Simulation summary

Formula; System; Method; Remark; Result
amorphous phase of In-Ga-Zn-O with 2:3:1 cation stoichiometry; "In atom (with a share of the trapped electrons; neighbours O at 2.14, 2.16, 2.17 and 2.28 Å; nearest metal In at 2.95 Å; 1.53 Å from the defect) at an O vacancy holding one H (charge -1; as H on metal; the missing O was bonded to 2 In, 1 Ga and 1 Zn; nearest metals In at 1.5 Å, In at 1.8 Å, In at 2.6 Å, In at 2.8 Å and Ga at 3.4 Å)"; DFT (r2SCAN); "a learned potential made the glass; metals trap two of the electrons, and in HSE06 such forms are almost never as stable as charge +1"; change in s-orbital occupation in the atomic sphere relative to the same atom in the defect-free structure 0.09
antipolar orthorhombic (Pbca) ZrO2 with Y on 6.25% of the cation sites, compensating vacancies on 1.56% of the O sites and uncompensated vacancies on 1.56% of the O sites; stress-free, one quasi-random Zr30Y2O62 cell; r²SCAN+rVV10; not checked against measurements; relative energy with respect to the ferroelectric Pca2_1 phase -8.3 meV per formula unit